DFT results

At the GGA-PBEsol level, C1 Ga1 Ge1 V1 [P3m1] (P = 3 GPa) shows a lattice constant a of 3.122 Å, a lattice constant c of 14.04 Å, a density of 5.754 g/cm³, a mean distance to the nearest neighbour of 2.084 Å, a shortest distance from C to its first shell of neighbours of 1.746 Å and a longest distance from C to its first shell of neighbours of 2.004 Å.
According to GGA-PBE, La1 Sm1 [R-3m] (+1.5% [1-100] uniaxial strain) has a lattice constant a of 3.770 Å, a lattice constant c of 18.42 Å, a density of 6.417 g/cm³, a mean distance to the nearest neighbour of 3.715 Å, a shortest distance from Sm to its first shell of neighbours of 3.715 Å and a longest distance from Sm to its first shell of neighbours of 3.770 Å.